compound  case  functional  remark  result
tetragonal P4mm BaTiO₃(001) ferroelectric capacitor with Au(001) electrodes under short-circuit boundary conditions  16 cation planes thick, ending in TiO2 below and BaO above, fcc Au strained to fit the film, abrupt single-domain model, polarized toward the top interface  r²SCAN+rVV10  the same calculation in HSE06 missed its lab check; sensitive to the k-mesh; a band edge is near the Fermi level in r2SCAN+rVV10, so carriers may spill into the film  Schottky barrier for electrons ΦBn (P away from the contact) 0.20 eV; electron Schottky barrier height with polarization pointing toward the interface 0.37 eV; EF − EV at the interface that the polarisation points away from 2.03 eV; Φp (P pointing toward the interface) 1.86 eV
melt-quenched amorphous InGaZnO₄ (quench rate 3 K/ps)  Ga atom (with a share of the trapped electrons; neighbours O at 1.82, 1.84 and 1.86 Å; nearest metal Ga at 2.37 Å; 1.73 Å from the defect) at an O vacancy (charge 0; the missing O was bonded to 3 Ga; nearest metals Ga at 1.7 Å, Ga at 1.9 Å, Ga at 2.4 Å, Ga at 2.8 Å and Zn at 3.3 Å)  LAK on r²SCAN geometries  such values missed their lab check; a learned potential made the glass  gallium-71 quadrupolar coupling C_Q 13.4 MHz; quadrupole asymmetry parameter η 0.68